* PtSe2 (platinum(IV) selenide) (space group R-3m, #166), atomically thin sheet, 2-layer stack: r2SCAN meta-GGA ionization energy 5.53 eV
* rhombohedral holmium oxide fluoride, (0001) surface plane, d_slab = 6.3 Å: HSEsol electron affinity 1.55 eV
* ZrTa2Ir2Ga2 (space group R-3m), (10-11) surface, 7.4 Å film: DFT (PBEsol) work function 4.62 eV
* InZnAgPd (space group F-43m, #216), Au dopant on a Zn site (Au_{Zn}), 1 in every 8 substituted: vdW-DF2 density of states within about 0.4 eV of the Fermi level 0.303 states/eV per atom
* NaHClBr (space group Cm, #8), (010) surface plane, d_slab = 8.8 Å: r2SCAN meta-GGA electron affinity 1.68 eV
* W5Ta2Mo2 (space group Immm): DFT (PBEsol) density of states within about 0.4 eV of the Fermi level 0.403 states/eV per atom, energy of mixing from W5Mo4 and W5Ta4 in the I4/mmm structure -69.66 meV/atom
* Ta2HfC2 (space group Immm, #71): MS-PBEl density of states within about 0.4 eV of the Fermi level 0.305 states/eV per atom
* cubic barium zirconium oxide, Br dopant on an O site (Br_{O}), 1 in every 24 substituted: r2SCAN meta-GGA (remark: doubtful) net spin moment of the cell 0.248 μB, largest spin moment on one atom 0.029 μB